Computed values

formula  space group  case  method  remark  result
pristine palladium (111) substrate  -  surface Pd atom (bonded to 9 Pd, and to C of the adsorbate; 0.1 Å above the adsorbate-free surface's top heavy atom) beside intact adsorbed acetylacetone (enol), coverage 0.95 per nm²  r²SCAN+rVV10  -  smallest bonded Pd–Pd distance 2.75 Å; Pd-Pd bond length (max) 2.84 Å; length of the Pd-C bond to the adsorbed species 2.19 Å
trigonal Te  -  Mn_i, with the pure elements as reservoirs  r²SCAN+rVV10 with HSE06 band edges  an unsure finite-size correction; a lower state may be missing; not checked against measurements  formation energy for EF in the middle of the band gap 0.11 eV; most stable charge state with the Fermi level at midgap 2 e
the gas-phase protolysis Ti(CH3O)Br3 + CH3OH → Ti(CH3O)2Br2 + HBr  -  -  r²SCAN-D4//ωB97X-D3(BJ)  the same calculation in ωB97M-V missed its lab check on transition metals' reaction enthalpies  enthalpy change from reactants to products at 298 K -1.2 kJ mol⁻¹
IrSi  Pnma, No. 62  Nb_Si  r2SCAN meta-GGA  not checked against measurements  solution energy of Nb relative to bulk Nb and bulk Si 1.40 eV
amorphous In-Ga-Zn-O (In:Ga:Zn = 1:2:1)  -  O atom (of a hydroxyl; neighbours Ga at 1.89 Å (which has 4 O), Ga at 1.97 Å (5 O); H at 0.984 Å; 0.98 Å from the defect) at interstitial H (charge +1; as a hydroxyl; nearest metals Ga at 2.3 Å, Ga at 2.4 Å, In at 2.8 Å, Ga at 2.9 Å and In at 3.0 Å), 1 eV broadening, energy scale calibrated to ZnO's measured peak  r²SCAN with a full core hole  such values missed their lab check; a learned potential made the glass; includes a lasting rearrangement of the glass  O K-edge absorption onset at a cross section of 0.25 Mb 534.19 eV; intensity-weighted mean energy of the O K-edge absorption (528–548 eV) 539.30 eV; X-ray absorption peak energy Ep (O K edge, 1st of 2 peaks) 537.3 eV; O K-edge XAS peak position (peak 2 of 2) 542.2 eV
a-InGaO (In:Ga = 1:1)  -  H atom (neighbours Ga at 1.55 Å (which has 3 O), In at 1.95 Å (6 O); nearest O at 2.33 and 2.38 Å) at an O vacancy with one H 3.1 Å away (charge 0; as H on metal; the missing O was bonded to 1 In and 2 Ga; the metals nearest to the vacant site are Ga at 1.9 Å, Ga at 2.2 Å, In at 2.2 Å, Ga at 2.6 Å and Ga at 3.5 Å)  HSE06 on r²SCAN geometries  a learned potential made the glass; it may ionize in a larger cell; this form is never the stable one in HSE06  s-projected atomic spin population (PAW sphere) 0.002 electrons
amorphous CaMgSi2O6  -  reaction Si-O + HF → Si-F + H-O of one molecule with one Si-O bond, at one 1.65 Å bond picked as typical, with the attacked Si bonded to 4 O, and the leaving O to 2 Si at an angle of 121° to the bond  transition-state theory on r²SCAN+rVV10  not checked against measurements; a learned potential made the glass; other bonds change too; includes the molecule's move from another atom, where it may react more easily; rough, as the saddle's unstable mode wasn't resolved; no tunnelling or back reaction  log10 of the pre-exponential factor in s⁻¹ at 25 °C, including the zero-point contribution 11.9; log10 of the pre-exponential factor in s⁻¹ at 400 °C, including the zero-point contribution 12.5; log10 of the pre-exponential factor in s⁻¹ at 900 °C, including the zero-point contribution 12.7
layered hexagonal polymorph of Al0.67Sc0.33N (kept unbuckled) containing 2.08% hafnium in its cation sublattice and 2.08% carbon in its anion sublattice  -  stress-free, one quasi-random Al31Sc16HfCN47 cell  DFT-LDA  not checked against measurements  ΔE vs. wurtzite (B4) 34.0 meV per formula unit
pristine (110) facet of Cu  -  ordered monolayer of the carboxylic acid C5H10O2 (R-COOH → RCOO* + ½ H2, R = butyl), 5.58 molecules per nm², 1 per cell  rev-vdW-DF2  not checked against measurements  WF of the uncoated surface 4.74 eV
vacuum-separated Hf0.5Zr0.5O2 (201) slab containing 8 cation planes and constructed from the antipolar orthorhombic structure (space group Pbca)  -  indexed on a 10.0 × 5.2 × 5.1 Å cell, Hf and Zr in alternate planes, with 6 H2O taken up on each face per 75 Å² cell  PBEsol on r²SCAN+rVV10 geometries  not checked against measurements; some molecules are loosely bound and turn easily; sensitive to the arrangement of H  abs(E_vac(top face) − E_vac(bottom face)) 0.21 eV
α-cristobalite SiO2(101) with 4.9 single silanols per nm²  -  Si atom (in C10H28GeO2SbSi2; bonded to 3 C and Sb; one of 2 alike) of the adsorbed product of the step O-Ge(OEt)3* + Sb(SiMe3)3 → O-Ge(OEt)2(Sb(SiMe3)2)* + SiMe3(OEt) (earlier: Ge(OEt)4 binds at O-H and loses OEt as EtOH), coverage 0.61 per nm²  PBEsol ΔSCF on r²SCAN+rVV10 geometries  its lab check passed, but had no case like this; the product may have lower forms; less sure, as electrons probably drifted into a level that the hole pulls down  EB(Si 2p3/2) (adsorbate-free surface E_vac = 0, calibrated to one experimental line) 105.89 eV; Si 2p3/2 binding energy shift relative to the substrate peak -2.51 eV
HfO2/SiO2 gate stack on Si(110)  -  O vacancy (charge 0; 2.2 Å into the amorphous SiO2 from the SiO2/HfO2 interface nearest the channel's upper face; nearest its centre are Si at 1.3 Å, Hf at 1.9 Å and O at 2.6 Å) in a stack  PBEsol on HSE06 geometries  atoms' shifts narrowly missed their lab check; one small model of the interface  initial-state Si 2p BE shift due to the defect for the atom with the lower of 2 distinct values 3.9 Å from its center -0.17 eV; defect-induced ΔEB(Si 2p) (initial state, one atom 3.9 Å from the defect center, higher of 2 distinct values there) 0.05 eV
GaN  -  Cd_Ga-Fe_Ga associate, charge -1, spin 5/2, about Cs symmetry, nucleus: Ga with 4 N at 1.94 to 1.95 Å, 3.19 Å from the atom with the most spin, mean of 2 alike  PBEsol on HSE06 geometries  the isotropic part lacks core polarization  isotropic hyperfine parameter a(⁶⁹Ga) 9.19 MHz; ⁶⁹Ga anisotropic hyperfine parameter b (A∥ = a + 2b) 1.11 MHz
Ti2N  P42/mnm, No. 136  Ir_N, rich limits set by the pure elements or spontaneous vacancies, ignoring other compounds  PBEsol on r²SCAN geometries  not checked against measurements  solution energy of Ir under Ti-rich conditions, relative to bulk Ir 2.78 eV; solution energy of Ir under N-rich conditions, relative to bulk Ir 7.20 eV
Si_3≡Si• defect near the interface of SiO2 on Si-strained Si0.75Ge0.25(001)  -  0.8 Å into the Si0.75Ge0.25 from interface 2, total charge +1, reaction: Si-F → bare Si + F in a nearby bond  HSE06 hybrid DFT  one path at one site in one model; not checked against measurements  relative energy of the transition state, referenced to the neutral passivated site and a Si0.75Ge0.25 VBM hole 2.77 eV
W2C  P-31m, No. 162  Y_W, rich limits set by the pure elements or spontaneous vacancies, ignoring other compounds  RPBE on r²SCAN geometries  not checked against measurements  solution energy of Y under W-rich conditions, relative to bulk Y 0.21 eV; solution energy of Y under C-rich conditions, relative to bulk Y 0.16 eV
Al3Sc  Pm-3m, No. 221  freestanding (110) thin film (t = 1.3 nm), 9 atomic layers, both faces Al-terminated, with 4.2 H atoms/nm² adsorbed in an ordered layer on the top face  r2SCAN meta-GGA  -  optimized spacing between layers 1 and 2, counted from the top surface 1.378 Å; optimized spacing between layers 2 and 3, counted from the top surface 1.484 Å; optimized spacing between layers 3 and 4, counted from the top surface 1.451 Å
O vacancy occupied by two H in amorphous In-Ga oxide with In:Ga = 1:5  -  mean over sites  HSE06 + transition-state theory with r²SCAN prefactors  a learned potential made the glass; not checked against measurements  common logarithm of the lowest-barrier rate per second for one of two metal-bound H moving to form a hydroxyl, the other H staying on metal, q = 0, 100 °C -1.0; common logarithm of the lowest-barrier rate per second for one of two metal-bound H moving to form a hydroxyl, the other H staying on metal, q = 0, 250 °C 3.0; common logarithm of the lowest-barrier rate per second for one of two metal-bound H moving to form a hydroxyl, the other H staying on metal, q = 0, 400 °C 5.3
C-type Y2O3  -  Zr_Y-Vac_O associate, charge 0, spin 1/2, on the Y site with 6 O at a mean 2.28 Å, about C1 symmetry, nucleus: O with 1 Zr at 2.09 Å and 3 Y at 2.28 to 2.34 Å, 2.09 Å from the atom with the most spin  DD-PBE0 on HSE06 geometries  -  Fermi contact hyperfine coupling a_iso of ¹⁷O -3.17 MHz; ¹⁷O dipolar hyperfine coupling T (A∥ = a_iso + 2T) -4.12 MHz; ¹⁷O CQ -0.72 MHz; spin-up minus spin-down electron count in the atom's Voronoi cell 0.049 electrons
a shorted capacitor of polar (Pca21) Hf0.5Zr0.5O2 (001) between O-ended IrO2(100) electrodes  -  8 cation planes thick, ordered alloy, rutile IrO2 strained to fit the film, abrupt single-domain model, polarization counted from cubic fluorite, with 1/2 O removed for each outermost cation at its top interface, polarized toward the top interface  PBEsol on r²SCAN+rVV10 geometries  not checked against measurements; an electrode reconstructed; the film became distorted at an interface; the reference film became distorted at an interface; includes any change in the interface's reconstruction  uncorrected energy cost of removing oxygen from the stoichiometric interface, with O2 at 0 K as reference 2.92 eV per O removed
zinc-blende GaAs  F-43m  B on Ga's site next to a vacancy of Ga, charge -1, spin 1, about Cs symmetry, nucleus: As with 4 Ga at 2.45 to 2.48 Å, 4.07 Å from the atom with the most spin, mean of 2 alike  HSE06 hybrid DFT  -  quadrupole coupling constant e²qQ/h of ⁷⁵As 12.4 MHz; electric field gradient asymmetry parameter 0.61; spin-up minus spin-down electron count in the atom's Voronoi cell 0.041 electrons; s-projected spin magnetization within the atom's PAW sphere 0.001 electrons; p-orbital spin population in the atom's PAW sphere 0.024 electrons
amorphous AlN  -  reaction Al-N + CH3OH → Al-OCH3 + H-N of one molecule with one Al-N bond, at one 1.87 Å bond picked as typical, with the attacked Al bonded to 4 N, and the leaving N to 3 Al at angles of 110° and 114° to the bond  r²SCAN+rVV10  this method missed its lab check on reaction energies; a learned potential made the glass; other bonds change too; the search is unsure in glasses with a metal; the molecule splits at another bond first; the attacked bond doesn't fully break  ΔG of reaction at 25 °C, 1 bar per gas 4.86 eV; ΔG of reaction at 400 °C, 1 bar per gas 5.67 eV; ΔG of reaction at 900 °C, 1 bar per gas 6.72 eV
a free-standing (110) film of 6 cation layers cut from rutile (P42/mnm) TiO2  -  2×1 cell, bare, doped with 1 Ge for Ti per 38 Å² cell, dopants in the middle layers  PBEsol on r²SCAN+rVV10 geometries  not checked against measurements  solution energy (taking up rutile GeO2 and giving off rutile TiO2) 0.284 eV per Ge; absolute change in vacuum-level offset upon doping 0.02 eV
ferroelectric LiNbO3  R3c  interstitial Pt  r²SCAN with HSE06 band edges  a lower state may be missing; the guest may have taken a host atom's site  no-phonon line energy for hole trapping by the defect in charge state 0 2.93 eV; reorganization energy for hole capture by the q = 0 defect 1.05 eV; mean phonon energy ħω for hole capture at q = 0 48 meV; lower-bound estimate of the Huang–Rhys parameter S for hole trapping in charge state 0 21.9; classical hole capture barrier (q = 0) 0.85 eV; emission FWHM at 300 K for hole capture in charge state 0 0.62 eV
gaseous SbI  -  name: antimony monoiodide  G0W0@ωB97X-D3(BJ)//ωB97X-D3(BJ)  not checked against measurements  electron binding energy of occupied level 7, numbered downward from the highest with degenerate levels taken together 21.4 eV
a-InZnO (In:Zn = 2:1)  -  O atom (neighbours Zn at 2.04 Å (which has 5 O), In at 2.08 Å (5 O), In at 2.14 Å (6 O), Zn at 2.22 Å (5 O)), defect-free, quenched sample 1, 1 eV broadening, energy scale calibrated to ZnO's measured peak  r²SCAN with a full core hole  such values missed their lab check; a learned potential made the glass  location of the 5th of 5 maxima in the O K-edge absorption cross-section 544.6 eV
wurtzite GaN (10-10) slab model (space group P63mc, 6 cation layers, no substrate)  -  2×1 cell, bare, doped with 1 Sc for Ga per 33 Å² cell, dopants in the outermost cation layer  PBEsol on r²SCAN+rVV10 geometries  not checked against measurements  solution energy (taking up rock-salt ScN and giving off wurtzite GaN) 0.744 eV per Sc; change in vacuum-level offset upon doping (face nearer the dopants minus far face) -1.65 eV
a-InZnO (In:Zn = 1:3)  -  O atom (bonded to 1 In and 3 Zn; 2.93 Å from the defect) at interstitial H (charge +1; as a hydroxyl; nearest metals Zn at 2.4 Å, Zn at 2.5 Å, In at 2.6 Å, In at 2.7 Å and In at 2.7 Å)  r2SCAN meta-GGA  not checked against measurements; a learned potential made the glass; without the cell's charged background, about 0.2 eV higher per unit of positive charge; with the core hole its sign may differ  initial-state O 1s core-level binding energy shift relative to the O average in the defect-free film -0.15 eV; initial-state O 1s core-level binding energy shift relative to the same atom in the defect-free structure 0.05 eV
ZrO2(-111) (monoclinic, clean surface)  -  ordered monolayer of the amine C6H7N (R-NH2 → RNH2*, R = phenyl), 4.51 molecules per nm², 2 per cell  rev-vdW-DF2  -  average number of bonds to the surface 1 per molecule; mean N_ads–Zr_surf bond length 2.49 Å
Ge-terminated Si(001)-(2×1), clean apart from the reaction site, with Ge as the top atomic layer  -  reaction PHC(CH3)3* → PH* + H* + CH2C(CH3)2(g) (β-hydride elimination; the group's β H atom goes to a surface Ge atom that is two bonds from its site) at the two atoms of one dimer (Ge-PHC(CH3)3 and Ge-H), 2.36 nm² cell  HSE06-D3(BJ)//r²SCAN+rVV10  not checked against measurements  activation energy barrier (Ea) 2.49 eV; Eb,rev from an intermediate state 1.50 eV
aqueous-phase reaction of OH⁻ and N(CH3)4⁺ with the silicon cluster model Si(SiH3)3-SiH3 that breaks the Si–Si bond  -  3 further explicit waters, etchant at 1 mol/L, its parts already together, associative path  LC-ωPBE-D3(BJ)/SMD//B3LYP-D4  this method missed its lab check  relative Gibbs energy of the post-reaction complex (25 °C, separated reactants as zero) -37.2 kJ mol⁻¹
the aqueous oxidation of the In-Sb bond of InCl2(H2O)-SbH2 (a cluster model of InSb) by Br2  -  3 further explicit waters, etchant at 1 mol/L, an alternative to the lowest path found, one-step oxidation  PBE0-D3(BJ)/SMD//B3LYP-D4  this method missed its lab check; the metal has fewer neighbors than in many solids, so may react far more easily than its film; the metal may hold too few waters; ωB97M-V's barriers on metals are below measured ones  ΔG‡(25 °C, largest rise from reactants or any earlier minimum) 16.6 kJ mol⁻¹